Relaxed structures from a DFT study of AlI3 adsorbed on Al/Ni-terminated NiAl(110) precovered with 2.4 dmap per nm²

They can include metastable forms and reference structures, such as a clean host or a free molecule. Learned potentials proposed many of the starting structures, and made any amorphous part.

A slab (Al57C20H48I3N4Ni56O4), relaxed in rev-vdW-DF2 with the first 56 atoms held:
192
Lattice="14.112 0 0 -4.704 11.6418 0 0 0 27.5" pbc="T T F"
Ni 0 0 6
Ni 7.056 0 6
Al 4.704 0.832 6
Al 11.76 0.832 6
Ni 2.352 1.663 6
Ni 9.408 1.663 6
Al 0 2.495 6
Al 7.056 2.495 6
Ni 4.704 3.326 6
Ni 11.76 3.326 6
Al 2.352 4.158 6
Al 9.408 4.158 6
Ni 0 4.989 6
Ni 7.056 4.989 6
Al -2.352 5.821 6
Al 4.704 5.821 6
Ni 2.352 6.652 6
Ni 9.408 6.652 6
Al 0 7.484 6
Al 7.056 7.484 6
Ni -2.352 8.316 6
Ni 4.704 8.316 6
Al 2.352 9.147 6
Al 9.408 9.147 6
Ni 0 9.979 6
Ni 7.056 9.979 6
Al -2.352 10.81 6
Al 4.704 10.81 6
Ni 3.528 0 8.037
Ni 10.584 0 8.037
Al 1.176 0.832 8.037
Al 8.232 0.832 8.037
Ni 5.88 1.663 8.037
Ni 12.936 1.663 8.037
Al 3.528 2.495 8.037
Al 10.584 2.495 8.037
Ni 1.176 3.326 8.037
Ni 8.232 3.326 8.037
Al -1.176 4.158 8.037
Al 5.88 4.158 8.037
Ni 3.528 4.989 8.037
Ni 10.584 4.989 8.037
Al 1.176 5.821 8.037
Al 8.232 5.821 8.037
Ni -1.176 6.652 8.037
Ni 5.88 6.652 8.037
Al 3.528 7.484 8.037
Al 10.584 7.484 8.037
Ni 1.176 8.316 8.037
Ni 8.232 8.316 8.037
Al -1.176 9.147 8.037
Al 5.88 9.147 8.037
Ni -3.528 9.979 8.037
Ni 3.528 9.979 8.037
Al 1.176 10.81 8.037
Al 8.232 10.81 8.037
Ni 2.36 1.652 10.031
Ni 9.423 1.667 10.029
Al 0.009 2.503 10.048
Al 2.342 4.163 10.027
Al 9.423 4.179 10.049
Ni -0.027 4.97 10.05
Al 4.714 5.817 10.028
Al 11.756 5.824 10.045
Ni 2.345 6.68 10.026
Al 7.055 7.491 10.027
Ni 4.693 8.326 10.049
Ni -0.014 9.933 10.035
Al -2.371 10.801 10.008
Ni 7.073 0.019 10.136
Ni 14.084 0.006 10.126
Al 4.702 0.823 10.056
Al 11.775 0.855 10.063
Al 7.057 2.512 10.052
Ni 4.697 3.308 10.108
Ni 11.772 3.345 10.113
Ni 7.093 5.013 10.061
Ni 9.402 6.673 10.083
Al -0.008 7.47 10.051
Ni -2.378 8.299 10.088
Al 2.36 9.166 10.059
Al 9.399 9.154 10.075
Ni 7.061 10.012 10.078
Al 4.671 10.793 10.074
Ni 13.041 1.651 11.949
Ni 3.523 4.983 11.902
Ni 10.593 5.069 11.948
Ni 5.91 6.638 11.942
Ni 8.21 8.278 11.947
Ni -3.506 9.998 11.939
Ni -1.251 11.584 11.921
Ni 5.89 11.634 11.903
Ni 5.955 1.588 11.976
Ni 1.164 3.361 11.957
Ni 8.252 3.389 11.958
Ni -1.211 6.633 11.955
Ni 1.202 8.301 12.003
Al 1.191 5.832 12.101
Al 3.567 7.406 12.141
Al 5.902 9.098 12.119
Ni 3.474 9.915 12.128
Al 1.081 10.796 12.079
Al 1.216 0.852 12.204
Al 8.276 0.9 12.162
Al 3.495 2.486 12.202
Al 10.557 2.546 12.178
Al 5.875 4.145 12.166
Al -1.169 9.128 12.203
Al 8.229 5.825 12.515
Al 10.585 7.513 12.534
Al 8.265 10.767 12.541
Al -1.13 4.254 12.691
O 4.915 2.62 13.484
O 11.966 2.74 13.465
Al 1.913 8.767 14.167
O 10.605 7.822 14.284
O 8.029 11.144 14.26
H 1.401 4.409 14.642
H 6.05 5.012 14.633
I 3.643 10.906 14.637
H 8.052 3.692 14.714
N 8.032 5.79 14.721
H 6.16 6.784 14.691
H 4.496 1.057 14.78
N -0.691 4.525 14.849
H -1.527 6.486 14.808
C 4.756 2.129 14.866
H 6.89 2.11 14.918
C 12.089 2.465 14.9
H 9.633 4.44 14.87
H 0.244 6.411 14.857
H 10.789 0.773 15.002
H 12.956 1.796 15.015
H 2.683 2.681 14.97
H 0.605 2.855 15.035
H 8.223 7.844 15.011
C 6.597 5.853 15.077
H 6.529 9.112 15.124
H -3.275 10.791 15.052
H 9.941 2.34 15.151
C 0.606 3.935 15.231
C 8.592 4.516 15.195
C -0.674 5.95 15.241
H 3.812 4.016 15.314
H 10.616 6.049 15.322
H 9.03 9.654 15.264
C 10.849 1.783 15.422
C 8.658 6.935 15.439
C 10.18 7.063 15.385
C 3.626 2.941 15.467
C 12.337 3.811 15.55
H 11.432 4.429 15.485
C 8.249 10.414 15.454
C 6.066 2.253 15.639
H 2.455 0.444 15.695
I 3.211 7.099 15.725
I -0.026 9.57 15.687
C 6.964 9.729 15.925
C -3.072 11.402 15.944
H 6.141 3.289 16.047
H 6.479 5.816 16.176
H 6.211 10.478 16.206
N 0.459 0.527 16.34
H 0.796 4.119 16.305
H 8.519 4.437 16.297
H -0.669 6.044 16.342
H 10.89 1.704 16.521
H 3.52 2.765 16.545
H 8.335 6.858 16.496
H 12.587 3.688 16.622
H -2.364 7.914 16.617
C 8.721 11.31 16.607
N 6.259 1.267 16.699
H 8.335 1.577 16.669
C 10.676 7.691 16.689
H 7.147 9.086 16.801
H -2.725 10.726 16.759
H 12.59 0.314 16.924
H 10.148 8.633 16.897
H 4.254 0.803 17.165
H 1.595 1.99 17.342
C 7.508 1.532 17.391
C 0.753 1.311 17.531
H 10.507 7.008 17.537
H 8.935 10.633 17.473
C 5.174 1.142 17.657
H -0.124 1.914 17.815
H 7.488 2.497 17.953
H 7.717 0.722 18.107
H 4.965 2.092 18.205
H 5.447 0.375 18.396
H 1.019 0.666 18.401

A slab (Al57C20H48I3N4Ni56O4), relaxed in rev-vdW-DF2 with the first 56 atoms held:
192
Lattice="14.112 0 0 -4.704 11.6418 0 0 0 27.5" pbc="T T F"
Ni 0 0 6
Ni 7.056 0 6
Al 4.704 0.832 6
Al 11.76 0.832 6
Ni 2.352 1.663 6
Ni 9.408 1.663 6
Al 0 2.495 6
Al 7.056 2.495 6
Ni 4.704 3.326 6
Ni 11.76 3.326 6
Al 2.352 4.158 6
Al 9.408 4.158 6
Ni 0 4.989 6
Ni 7.056 4.989 6
Al -2.352 5.821 6
Al 4.704 5.821 6
Ni 2.352 6.652 6
Ni 9.408 6.652 6
Al 0 7.484 6
Al 7.056 7.484 6
Ni -2.352 8.316 6
Ni 4.704 8.316 6
Al 2.352 9.147 6
Al 9.408 9.147 6
Ni 0 9.979 6
Ni 7.056 9.979 6
Al -2.352 10.81 6
Al 4.704 10.81 6
Ni 3.528 0 8.037
Ni 10.584 0 8.037
Al 1.176 0.832 8.037
Al 8.232 0.832 8.037
Ni 5.88 1.663 8.037
Ni 12.936 1.663 8.037
Al 3.528 2.495 8.037
Al 10.584 2.495 8.037
Ni 1.176 3.326 8.037
Ni 8.232 3.326 8.037
Al -1.176 4.158 8.037
Al 5.88 4.158 8.037
Ni 3.528 4.989 8.037
Ni 10.584 4.989 8.037
Al 1.176 5.821 8.037
Al 8.232 5.821 8.037
Ni -1.176 6.652 8.037
Ni 5.88 6.652 8.037
Al 3.528 7.484 8.037
Al 10.584 7.484 8.037
Ni 1.176 8.316 8.037
Ni 8.232 8.316 8.037
Al -1.176 9.147 8.037
Al 5.88 9.147 8.037
Ni -3.528 9.979 8.037
Ni 3.528 9.979 8.037
Al 1.176 10.81 8.037
Al 8.232 10.81 8.037
Al 4.721 0.845 9.998
Ni 2.355 1.644 10.035
Al 0.021 2.5 10.04
Ni 4.694 3.333 10.003
Ni 11.774 3.336 9.993
Al 9.386 4.112 10.034
Al 2.36 4.165 10.026
Al -2.311 5.828 10.027
Ni 9.408 6.654 10.019
Al 2.34 9.135 10.034
Ni 2.316 11.611 10.037
Al 11.774 0.815 10.06
Ni 9.408 1.631 10.104
Al 7.069 2.476 10.067
Ni 0.035 5.012 10.144
Ni 7.015 4.96 10.059
Al 4.699 5.826 10.071
Ni 2.348 6.643 10.058
Al 0.026 7.493 10.062
Al 7.05 7.478 10.088
Ni 4.717 8.292 10.068
Ni -2.309 8.356 10.129
Al 9.409 9.148 10.09
Ni 0.007 9.995 10.091
Al -2.349 10.805 10.079
Al 4.687 10.782 10.065
Ni -4.668 11.635 10.114
Ni 7.044 9.961 10.165
Ni 3.638 0.052 11.891
Ni 5.841 1.613 11.944
Ni 1.247 3.336 11.926
Ni 10.605 4.973 11.87
Ni 10.484 0.093 11.968
Ni 13.025 1.665 11.953
Ni 3.458 4.976 11.979
Al 8.252 5.758 11.988
Ni -1.155 6.723 11.952
Ni 8.289 8.234 12.047
Ni 1.176 8.342 11.995
Ni 3.405 9.946 11.968
Ni -3.562 10.065 12.035
Al 8.154 0.773 12.141
Al 3.548 2.508 12.129
Al 10.662 2.518 12.103
Ni 8.234 3.273 12.063
Al 5.811 4.097 12.111
Ni 5.887 6.574 12.131
Al 10.611 7.424 12.073
Al 3.531 7.49 12.125
Al -1.173 4.094 12.172
Al 5.829 9.12 12.216
Al 8.188 10.827 12.218
Al -1.139 9.167 12.335
Al 1.249 0.881 12.434
Al 1.228 5.862 12.664
Al 1.171 10.832 12.816
O -0.471 5.214 13.525
O 6.607 10.45 13.45
O -2.404 9.403 13.689
Al 6.543 6.149 14.321
H 11.178 1.065 14.439
N 1.454 0.805 14.626
H 0.332 2.589 14.643
I 8.176 3.822 14.631
O 0.869 11.019 14.558
H 3.594 0.868 14.73
I 8.664 7.84 14.747
H 2.076 8.229 14.702
H 4.313 9.974 14.677
H 2.777 2.444 14.777
N 1.605 6.174 14.849
H -2.446 6.626 14.784
H 3.482 7.123 14.756
H 9.768 10.653 14.781
H 13.49 1.117 14.936
H 11.282 4.897 14.878
C -0.712 5.348 14.949
H -1.301 10.621 14.941
C 6.355 10.61 14.902
H 3.2 4.81 15.003
H -0.076 7.387 14.971
C -2.271 10.097 14.958
C 2.718 1.403 15.119
C 0.331 1.615 15.148
H 5.439 8.654 15.106
H 1.585 4.087 15.166
C 2.479 7.317 15.163
C -3.413 11.079 15.191
C 10.822 0.435 15.275
C -2.155 5.679 15.258
C 5.199 9.713 15.28
H 9.729 0.634 15.382
H -0.455 4.38 15.415
C 2.197 4.954 15.428
C 0.257 6.426 15.397
H 7.285 10.274 15.392
H 6.232 1.528 15.581
H 2.662 10.829 15.592
H 11.741 2.806 15.765
C 1.589 11.031 15.78
H -1.473 8.356 15.979
C -2.253 9.108 16.12
H 0.674 9.101 16.086
H 2.732 1.384 16.226
H 0.426 1.734 16.244
H -3.216 8.595 16.235
H -2.302 5.765 16.347
H 2.576 7.441 16.256
H 4.946 9.826 16.345
H -3.558 11.199 16.282
C 6.18 0.795 16.403
N 11.566 0.839 16.469
H 2.276 5.042 16.527
H 0.288 6.508 16.501
C 11.422 2.274 16.674
C 1.005 9.945 16.697
I 5.644 6.084 16.768
H 5.16 0.886 16.858
H 10.373 2.576 16.89
H 6.76 3.201 17.093
H -2.034 9.645 17.055
H 0.131 10.331 17.242
N 7.21 1.164 17.378
H 1.725 9.57 17.436
H 12.056 2.595 17.516
H 6.699 10.677 17.56
C 11.185 0.107 17.672
H 10.109 0.227 17.918
C 6.91 2.487 17.911
H 3.081 10.916 18.138
C 7.375 0.232 18.483
H 11.777 0.48 18.52
H 5.983 2.487 18.533
H 7.744 2.842 18.536
H 6.423 0.034 19.03
H 8.089 0.66 19.202

A slab (Al57C20H48I3N4Ni56O4), relaxed in rev-vdW-DF2 with the first 56 atoms held:
192
Lattice="14.112 0 0 -4.704 11.6418 0 0 0 27.5" pbc="T T F"
Ni 0 0 6
Ni 7.056 0 6
Al 4.704 0.832 6
Al 11.76 0.832 6
Ni 2.352 1.663 6
Ni 9.408 1.663 6
Al 0 2.495 6
Al 7.056 2.495 6
Ni 4.704 3.326 6
Ni 11.76 3.326 6
Al 2.352 4.158 6
Al 9.408 4.158 6
Ni 0 4.989 6
Ni 7.056 4.989 6
Al -2.352 5.821 6
Al 4.704 5.821 6
Ni 2.352 6.652 6
Ni 9.408 6.652 6
Al 0 7.484 6
Al 7.056 7.484 6
Ni -2.352 8.316 6
Ni 4.704 8.316 6
Al 2.352 9.147 6
Al 9.408 9.147 6
Ni 0 9.979 6
Ni 7.056 9.979 6
Al -2.352 10.81 6
Al 4.704 10.81 6
Ni 3.528 0 8.037
Ni 10.584 0 8.037
Al 1.176 0.832 8.037
Al 8.232 0.832 8.037
Ni 5.88 1.663 8.037
Ni 12.936 1.663 8.037
Al 3.528 2.495 8.037
Al 10.584 2.495 8.037
Ni 1.176 3.326 8.037
Ni 8.232 3.326 8.037
Al -1.176 4.158 8.037
Al 5.88 4.158 8.037
Ni 3.528 4.989 8.037
Ni 10.584 4.989 8.037
Al 1.176 5.821 8.037
Al 8.232 5.821 8.037
Ni -1.176 6.652 8.037
Ni 5.88 6.652 8.037
Al 3.528 7.484 8.037
Al 10.584 7.484 8.037
Ni 1.176 8.316 8.037
Ni 8.232 8.316 8.037
Al -1.176 9.147 8.037
Al 5.88 9.147 8.037
Ni -3.528 9.979 8.037
Ni 3.528 9.979 8.037
Al 1.176 10.81 8.037
Al 8.232 10.81 8.037
Al 4.706 0.819 10.036
Al 0.032 2.515 10.021
Al 7.072 2.48 10.044
Ni 11.772 3.318 10.045
Al 2.347 4.153 10.047
Ni -0.003 5 10.032
Ni 7.041 4.974 10.028
Al -2.357 5.83 10.048
Al 4.668 5.778 10.013
Ni 2.312 6.68 10.042
Al -0.043 7.472 10.023
Al 7.056 7.463 10.044
Ni 0.002 9.981 10.045
Ni 0.015 0.018 10.058
Al 11.782 0.831 10.1
Ni 2.36 1.667 10.057
Ni 9.467 1.668 10.056
Al 9.422 4.153 10.053
Ni 9.42 6.66 10.139
Ni -2.362 8.32 10.055
Ni 4.641 8.27 10.077
Al 2.34 9.143 10.096
Al 9.437 9.147 10.059
Ni 7.124 10.001 10.113
Al -2.344 10.822 10.056
Al 4.734 10.805 10.064
Ni 2.365 11.589 10.06
Ni 4.699 3.299 10.178
Ni 5.912 1.556 11.901
Ni 13.042 1.762 11.93
Ni 3.451 5.03 11.935
Ni 5.774 6.56 11.898
Ni 1.042 8.264 11.924
Ni 8.224 8.374 11.933
Ni 3.567 0.045 11.982
Ni 10.602 0.003 12.032
Ni 1.205 3.33 11.986
Ni 8.266 3.303 11.961
Ni 10.622 4.998 11.95
Ni -1.236 6.661 12
Al 5.881 9.085 12.004
Ni -3.503 9.97 11.984
Ni 3.541 10.027 11.995
Al 8.273 0.842 12.08
Al -1.193 9.172 12.123
Al 1.218 0.829 12.188
Al -1.159 4.194 12.152
Al 8.184 5.716 12.155
Al 1.13 5.82 12.184
Al 5.88 4.106 12.293
Al 3.476 7.43 12.282
Al 8.315 10.812 12.282
Al 3.558 2.519 12.421
Al 10.632 2.526 12.414
Al 1.184 10.786 12.38
Al 10.586 7.497 12.623
O 8.708 6.967 13.46
O 3.637 8.68 13.633
O 4.848 3.294 13.739
O 7.218 10.991 13.761
H 12.81 1.103 14.34
H 6.264 6.935 14.598
H 1.115 8.622 14.615
N 1.445 10.697 14.637
H 4.541 0.396 14.74
H 10.01 0.403 14.748
H 8.585 2.351 14.746
N 10.698 2.387 14.737
H 3.391 11.512 14.693
C 12.151 0.324 14.783
H 6.766 1.05 14.793
H 11.791 4.179 14.82
H 6.831 8.618 14.756
H -2.689 9.754 14.83
H -0.62 10.337 14.831
H 9.296 3.957 14.882
H 4.197 4.867 14.909
C 8.398 7.123 14.862
N 10.77 7.76 14.9
H 9.179 9.098 14.927
H 0.639 3.772 15.036
C 4.676 3.878 15.047
H -1.398 8.517 14.98
C 3.225 8.854 14.982
C 7.106 0.058 15.126
H 6.709 4.624 15.064
H 2.087 4.829 15.06
H 10.563 5.679 15.057
H -1.88 6.278 15.14
C 6.98 7.59 15.121
C 1.781 9.336 15.137
C 10.831 0.982 15.198
H 12.75 2.739 15.159
C 9.405 2.914 15.209
C 0.121 11.066 15.165
H 0.84 1.468 15.288
C 11.774 3.208 15.325
H 8.543 6.133 15.336
C -2.405 8.806 15.314
N 2.456 2.787 15.366
H 2.608 6.822 15.394
C 9.42 8.118 15.366
H 3.915 9.595 15.434
H 2.418 0.692 15.526
C 1.629 3.928 15.488
C 11.199 6.473 15.46
H 4.357 7.115 15.599
C 6.027 4.068 15.724
H 9.142 10.964 15.694
C 1.806 1.561 15.804
C 3.36 7.543 15.753
C 3.797 2.978 15.905
H 4.282 1.994 15.981
H 6.489 3.095 15.95
C 8.154 11.348 15.983
H 7.17 0.034 16.233
H 6.772 7.556 16.204
H 1.542 9.304 16.22
H 10.71 0.967 16.3
H 9.342 2.852 16.314
H 0.141 11.105 16.273
H 11.619 3.34 16.412
H -2.4 8.921 16.415
H 7.561 10.518 16.401
H 9.393 8.198 16.471
H 1.433 4.188 16.622
H 11.146 6.477 16.565
H 5.911 4.628 16.666
H 13.002 0.459 16.774
H 3.203 7.697 16.831
H 1.63 1.548 16.9
H 3.749 3.398 16.933
I -0.029 7.031 18.046
Al 1.019 4.796 18.53
I -0.548 2.938 19.181
I 3.279 4.897 19.623

A slab (Al57C20H48I3N4Ni56O4), relaxed in rev-vdW-DF2 with the first 56 atoms held:
192
Lattice="14.112 0 0 -4.704 11.6418 0 0 0 30" pbc="T T F"
Ni 0 0 6
Ni 7.056 0 6
Al 4.704 0.832 6
Al 11.76 0.832 6
Ni 2.352 1.663 6
Ni 9.408 1.663 6
Al 0 2.495 6
Al 7.056 2.495 6
Ni 4.704 3.326 6
Ni 11.76 3.326 6
Al 2.352 4.158 6
Al 9.408 4.158 6
Ni 0 4.989 6
Ni 7.056 4.989 6
Al -2.352 5.821 6
Al 4.704 5.821 6
Ni 2.352 6.652 6
Ni 9.408 6.652 6
Al 0 7.484 6
Al 7.056 7.484 6
Ni -2.352 8.316 6
Ni 4.704 8.316 6
Al 2.352 9.147 6
Al 9.408 9.147 6
Ni 0 9.979 6
Ni 7.056 9.979 6
Al -2.352 10.81 6
Al 4.704 10.81 6
Ni 3.528 0 8.037
Ni 10.584 0 8.037
Al 1.176 0.832 8.037
Al 8.232 0.832 8.037
Ni 5.88 1.663 8.037
Ni 12.936 1.663 8.037
Al 3.528 2.495 8.037
Al 10.584 2.495 8.037
Ni 1.176 3.326 8.037
Ni 8.232 3.326 8.037
Al -1.176 4.158 8.037
Al 5.88 4.158 8.037
Ni 3.528 4.989 8.037
Ni 10.584 4.989 8.037
Al 1.176 5.821 8.037
Al 8.232 5.821 8.037
Ni -1.176 6.652 8.037
Ni 5.88 6.652 8.037
Al 3.528 7.484 8.037
Al 10.584 7.484 8.037
Ni 1.176 8.316 8.037
Ni 8.232 8.316 8.037
Al -1.176 9.147 8.037
Al 5.88 9.147 8.037
Ni -3.528 9.979 8.037
Ni 3.528 9.979 8.037
Al 1.176 10.81 8.037
Al 8.232 10.81 8.037
Al 11.776 0.831 10.025
Ni 2.341 1.629 10.047
Ni 9.421 1.681 9.996
Ni 4.725 3.333 10.031
Ni 11.761 3.32 10.033
Al 2.365 4.166 10.026
Al 9.4 4.155 10.049
Ni 7.045 4.975 10.033
Ni 2.349 6.65 10.046
Ni 9.39 6.643 10.03
Al 0.017 7.474 10.043
Ni 4.711 8.306 10.025
Al -2.363 10.79 10.033
Al 4.707 10.811 10.028
Al 4.73 0.843 10.068
Al 0.002 2.497 10.072
Al 7.057 2.482 10.078
Al -2.346 5.81 10.061
Al 4.692 5.809 10.055
Al 7.053 7.479 10.079
Ni -2.336 8.343 10.07
Al 2.349 9.131 10.065
Al 9.395 9.138 10.075
Ni 7.06 9.974 10.132
Ni -4.683 11.635 10.097
Ni 2.327 11.613 10.111
Ni 0.015 4.999 10.168
Ni -0.003 9.993 10.161
Ni 3.477 0.049 11.879
Ni 10.596 0.039 11.903
Ni 1.253 3.359 11.924
Ni -1.142 6.678 11.945
Ni 12.914 1.634 11.975
Ni 5.904 1.694 12.041
Ni 8.249 3.314 11.987
Ni 10.572 4.934 11.967
Ni 3.468 4.997 11.999
Ni 5.848 6.608 11.967
Ni 1.184 8.228 12.005
Ni 8.3 8.197 12.015
Ni -3.604 10.019 11.975
Ni 3.573 9.974 11.955
Al 8.316 0.841 12.083
Al 3.542 2.537 12.077
Al 10.599 7.403 12.098
Al 3.546 7.484 12.14
Al 10.594 2.485 12.192
Al 5.871 4.152 12.189
Al 8.226 5.76 12.168
Al -1.096 9.046 12.238
Al 5.858 9.134 12.201
Al -1.191 4.107 12.253
Al 1.264 10.731 12.323
Al 8.193 10.8 12.264
Al 1.15 0.909 12.365
Al 1.195 5.805 12.804
O -2.051 10.065 13.442
O 7.259 9.494 13.502
O 5.794 0.18 13.784
O -0.314 4.857 13.762
H 7.655 0.852 14.433
N 1.462 0.814 14.593
H 3.592 0.809 14.58
H 0.381 2.611 14.606
H 2.833 2.414 14.655
H 9.773 10.691 14.747
H 7.581 7.158 14.819
H 1.763 8.26 14.822
H 5.539 10.617 14.828
C 6.688 0.487 14.858
H 11.587 5.945 14.875
H 3.319 7.4 14.922
H 5.864 7.592 14.939
C -2.277 10.117 14.851
H 13.513 1.163 14.968
C 2.758 1.378 15.013
H 5.631 2.37 14.984
H 8.341 2.803 14.984
N 1.603 6.171 15.022
H 10.489 8.418 14.976
C 7.23 9.292 14.952
C 0.372 1.652 15.139
H 3.371 5.031 15.108
H 2.869 10.177 15.115
H 10.339 1.222 15.168
H 11.533 4.212 15.231
C -0.577 5.027 15.166
H -0.217 7.152 15.179
H -1.909 8.016 15.193
C -3.398 11.098 15.155
C 2.293 7.436 15.318
C 6.874 7.856 15.292
H 8.257 9.492 15.299
H -1.332 10.449 15.324
H 1.881 4.104 15.384
C -2.675 8.763 15.422
H 7.282 4.118 15.544
C -2.059 5.151 15.475
C 2.382 5.055 15.591
C 0.24 6.238 15.59
C 6.28 10.32 15.589
C 6.085 1.628 15.685
H -0.193 4.138 15.698
C 2.288 10.905 15.703
C 7.878 3.238 15.882
H 1.35 10.428 16.036
N 6.983 11.516 16.047
H 2.834 1.376 16.119
C 10.789 1.018 16.151
H 0.523 1.803 16.226
H 5.27 1.21 16.3
H -3.504 11.175 16.256
H 2.335 7.607 16.411
H 6.912 7.72 16.384
H 5.714 9.846 16.426
H 11.361 1.906 16.467
H 8.678 3.596 16.55
H 11.904 5.362 16.547
H -2.795 8.822 16.516
N 7.053 2.257 16.579
H 2.872 11.201 16.588
H 2.497 5.177 16.685
H 0.279 6.322 16.695
H 9.97 0.859 16.889
H 8.337 10.415 17.24
C 7.655 11.276 17.315
H 5.696 3.686 17.428
H 12.954 0.515 17.601
C 6.4 2.871 17.724
H 6.934 11.065 18.14
H 5.835 2.115 18.289
H 7.156 3.309 18.392
I -0.519 3.536 19.211
I -4.337 11.346 20.905
Al -0.314 2.075 21.236
I -1.082 2.905 23.443

A slab (Al56C20H48N4Ni56O4), relaxed in rev-vdW-DF2 with the first 56 atoms held:
188
Lattice="14.112 0 0 -4.704 11.6418 0 0 0 27.5" pbc="T T F"
Ni 0 0 6
Ni 7.056 0 6
Al 4.704 0.832 6
Al 11.76 0.832 6
Ni 2.352 1.663 6
Ni 9.408 1.663 6
Al 0 2.495 6
Al 7.056 2.495 6
Ni 4.704 3.326 6
Ni 11.76 3.326 6
Al 2.352 4.158 6
Al 9.408 4.158 6
Ni 0 4.989 6
Ni 7.056 4.989 6
Al -2.352 5.821 6
Al 4.704 5.821 6
Ni 2.352 6.652 6
Ni 9.408 6.652 6
Al 0 7.484 6
Al 7.056 7.484 6
Ni -2.352 8.316 6
Ni 4.704 8.316 6
Al 2.352 9.147 6
Al 9.408 9.147 6
Ni 0 9.979 6
Ni 7.056 9.979 6
Al -2.352 10.81 6
Al 4.704 10.81 6
Ni 3.528 0 8.037
Ni 10.584 0 8.037
Al 1.176 0.832 8.037
Al 8.232 0.832 8.037
Ni 5.88 1.663 8.037
Ni 12.936 1.663 8.037
Al 3.528 2.495 8.037
Al 10.584 2.495 8.037
Ni 1.176 3.326 8.037
Ni 8.232 3.326 8.037
Al -1.176 4.158 8.037
Al 5.88 4.158 8.037
Ni 3.528 4.989 8.037
Ni 10.584 4.989 8.037
Al 1.176 5.821 8.037
Al 8.232 5.821 8.037
Ni -1.176 6.652 8.037
Ni 5.88 6.652 8.037
Al 3.528 7.484 8.037
Al 10.584 7.484 8.037
Ni 1.176 8.316 8.037
Ni 8.232 8.316 8.037
Al -1.176 9.147 8.037
Al 5.88 9.147 8.037
Ni -3.528 9.979 8.037
Ni 3.528 9.979 8.037
Al 1.176 10.81 8.037
Al 8.232 10.81 8.037
Ni 2.377 1.653 10.048
Ni 9.414 1.675 10.018
Al 0.017 2.495 10.048
Al 2.351 4.165 10.044
Ni 7.098 5.017 10.027
Al 4.71 5.823 10.035
Al 11.757 5.822 10.05
Ni 2.352 6.655 10.021
Al 7.054 7.49 10.03
Ni 4.7 8.32 10.018
Al -2.376 10.794 10
Al 4.682 10.809 10.023
Ni 7.026 0 10.112
Al 4.708 0.821 10.085
Al 11.761 0.844 10.076
Al 7.057 2.494 10.057
Ni 4.686 3.296 10.104
Ni 11.786 3.344 10.122
Al 9.427 4.179 10.054
Ni -0.019 4.967 10.055
Ni 9.403 6.668 10.081
Al -0.007 7.473 10.06
Ni -2.373 8.293 10.061
Al 2.343 9.147 10.06
Al 9.399 9.143 10.084
Ni 0.006 9.973 10.056
Ni 7.069 10.004 10.079
Ni 9.38 11.641 10.122
Ni 13.041 1.628 11.942
Ni 3.55 5.003 11.945
Ni 5.899 6.677 11.946
Ni -3.502 9.975 11.941
Ni -1.238 11.519 11.905
Ni 5.825 11.59 11.916
Ni 5.946 1.603 12.006
Ni 1.17 3.349 11.962
Ni 8.256 3.371 11.951
Al 5.916 4.205 12.044
Ni 10.594 5.063 11.963
Ni -1.217 6.603 11.976
Ni 1.186 8.305 11.977
Ni 8.187 8.258 11.954
Ni 3.525 9.971 11.96
Al 8.271 0.85 12.145
Al 1.197 5.831 12.114
Al -1.171 9.09 12.138
Al 5.86 9.126 12.137
Al 1.225 0.828 12.186
Al 3.486 2.516 12.233
Al 10.542 2.521 12.156
Al 3.531 7.481 12.168
Al 1.178 10.766 12.414
Al 8.21 5.798 12.506
Al 8.258 10.75 12.504
Al 10.571 7.504 12.575
Al -1.13 4.199 12.654
O 11.937 2.686 13.456
O 4.726 2.216 13.587
O 8.006 11.085 14.235
O 10.413 7.763 14.337
H 3.689 0.762 14.615
H 7.802 3.548 14.712
H 1.46 4.142 14.686
H 5.896 4.92 14.671
H 6.037 6.69 14.69
N 1.198 10.93 14.68
H 6.658 1.248 14.816
C 4.525 1.466 14.793
N 7.886 5.651 14.798
H 2.626 9.372 14.815
H 3.321 11.006 14.772
H 10.649 0.738 14.895
C 12.039 2.368 14.879
N -0.626 4.36 14.898
H 0.357 6.227 14.899
H -1.413 6.328 14.919
H 0.309 9.038 14.937
H 6.382 9 14.878
H -0.853 10.378 14.851
H 12.872 1.654 14.984
H 0.599 2.622 15.044
H 9.41 4.222 15.009
C 6.446 5.762 15.114
H 10.514 5.873 15.138
C 5.782 0.687 15.185
H 9.882 2.325 15.155
H 8.815 9.482 15.232
C 0.127 10.078 15.244
C 2.494 10.402 15.172
H -3.419 10.606 15.156
C 0.641 3.696 15.269
C 8.351 4.335 15.255
C -0.553 5.773 15.317
H 8.112 7.672 15.252
C 10.766 1.716 15.379
C 10.092 6.871 15.369
C 8.068 10.283 15.393
H 11.479 4.354 15.488
H 3.315 3.079 15.582
C 12.351 3.687 15.563
C 8.572 6.727 15.557
C 6.705 9.651 15.705
H 5.942 10.434 15.83
C 4.153 2.446 15.904
H 2.296 0.18 15.978
H 5.007 3.102 16.135
C -3.259 11.139 16.104
H 6.301 5.75 16.212
H 5.847 0.639 16.291
H 8.201 4.225 16.348
H 0.125 10.146 16.349
H 2.513 10.427 16.279
H 0.83 3.838 16.351
H -0.52 5.844 16.421
N 0.272 0.276 16.47
H 10.818 1.569 16.471
H -2.366 7.658 16.535
H 12.57 3.527 16.639
H 8.343 6.564 16.631
H 6.741 9.049 16.629
C 8.494 11.09 16.63
C 10.696 7.371 16.685
H 3.866 1.913 16.824
H 12.37 0.11 16.933
H -2.988 10.395 16.889
H 10.152 8.259 17.041
H 1.39 1.691 17.549
H 10.643 6.597 17.468
H 8.634 10.357 17.465
C 0.523 1.029 17.687
H -0.352 1.65 17.936
H 0.731 0.367 18.561
